DFT results

When CaAuB (P-6m2) is calculated with LDA, the N(E) within ~0.2 eV of E_F is 0.616 states/eV per atom.

We ran MS-PBEl on Au3In (Pmm2) (on the lattice of Au3Ag) and found that its N(E) within ~0.2 eV of E_F is 0.317 states/eV per atom and its mean Fermi speed is 9.402 10⁵ m/s.